DFT results

Formula & Symmetry & Case & Functional & Remark & Result & measured \\
\hline
alpha-PbO2-type TiO2 & - & (010)-plane biaxial strain: -1% & GGA-PBEsol & - & distance from Ti to its farthest first-shell neighbor 2.087 Å; strain along the (010) plane normal 1.060 % & - \\
rock-salt HfC & - & - & GGA-PBEsol & - & bulk modulus B0 256 GPa & bulk modulus 243 GPa (rock salt, single crystal, from measured single-crystal elastic constants) \\
PbZnSSe & No. 160 & lattice fixed to that of CdZnSSe & vdW-DF-cx & - & me* 0.40 mₑ & - \\
Ta2Ir3Pt3B2 & No. 99 & - & MACE-MPA-0 (machine-learned potential) & - & lowest ω_opt(Γ) (< 0 if imaginary) -55.12 cm^-1 & - \\
W3Tc & No. 223 & - & r²SCAN & - & calculated band gap 0.0 eV & - \\
Ba2NdSbO6 & No. 148 & uniaxial strain ε = -2.4% along [0001] & GGA-PBEsol & - & magnetic moment 0.3 μB per atom & - \\
orthorhombic GeNi & Pnma & - & GGA-PBEsol & - & density of states N(E) averaged over approximately EF ± 0.2 eV 0.271 states/eV per atom; melting temperature 1095 K & melting point 1133 K \\
tetragonal PbTiO3 & No. 99 & (001)-plane biaxial strain: -1.5% & SCAN & doubtful: the cell isn't fully relaxed & E_strain 0.340 meV atom⁻¹; avg. in-plane stress (+ = tension) -1.169 GPa & - \\